Calculated properties

Task: estimate the HSE06 result for Al_i in ordered Ga0.5Al0.5N in P3m1, #156.
Answer: ε(+3/+1) − Ev 2.52 eV and Ec − ε(+3/+1) 1.69 eV

Q: What does DD-RSH-CAM give for Va_O in Ag2SiO3 in P212121, #19 (position 4a, x/a = 0.1, y/b = 0.94, z/c = 0.96) (remark: further charges may be stable)?
A: The ε(+2/0) − Ev is 2.14 eV and the Ec − ε(+2/0) is 1.00 eV.

Task: estimate the DD-RSH-CAM result for Cr on Cu's site in Cu3PSe3S in Cm (site 4b at 0.02 0.26 0.53).
Answer: ε(+1/0) − Ev 0.94 eV and Ec − ε(+1/0) 0.36 eV

Task: estimate the DD-RSH-CAM result for O_P in monoclinic GeP in C2/m, #12 (site multiplicity 4, Wyckoff letter i, coordinates 0.34, 0, 0.32) (remark: further charges may be stable).
Answer: ε(+1/−1) − Ev 0.34 eV and Ec − ε(+1/−1) 0.78 eV

Task: estimate the r2SCAN with HSE06 band edges result for interstitial In in Mg2InPN4 in Pmn21 (remark: further charges may be stable).
Answer: ε(+3/+1) − Ev 2.40 eV and Ec − ε(+3/+1) 0.82 eV

Task: estimate the HSE06 result for Ba on Au's site in Au3NbTe4 in P-43m (remark: further charges may be stable).
Answer: ε(0/−1) − Ev 1.16 eV and Ec − ε(0/−1) 0.41 eV

Task: estimate the r2SCAN with HSE06 band edges result for Co on Zn's site in SrZnAsF in P4/nmm.
Answer: ε(0/−1) − Ev 0.89 eV and Ec − ε(0/−1) 0.62 eV

Q: What does r2SCAN with HSE06 band edges give for Cu_i in sulvanite Cu3VS4?
A: The ε(0/−1) − Ev is 1.82 eV and the Ec − ε(0/−1) is 0.22 eV.

Q: What does DD-RSH-CAM give for C_Al in RuAl2 in Fddd, #70 (remark: further charges may be stable)?
A: The ε(−1/−2) − Ev is 0.13 eV and the Ec − ε(−1/−2) is 0.24 eV.

Q: What does r2SCAN with HSE06 band edges give for Nb_Zr in ZrP2O7 in Pnnm, #58 (remark: The perfect crystal gains by a distortion that a defect or a carrier set off in another calculation, so it is probably unstable at 0 K, and these numbers are for the undistorted form)?
A: The ε(+1/0) − Ev is 3.91 eV, the Ec − ε(+1/0) is 2.16 eV, the ε(0/−1) − Ev is 5.15 eV and the Ec − ε(0/−1) is 0.92 eV.

Q: What does HSE06 give for Rh_i in HgRh2Se4 in Fd-3m, #227?
A: The ε(+1/0) − Ev is 0.94 eV and the Ec − ε(+1/0) is 0.01 eV.

Q: What does r2SCAN with HSE06 band edges give for Va_Ge in B20 RuGe?
A: The ε(−1/−2) − Ev is 0.33 eV and the Ec − ε(−1/−2) is 0.28 eV.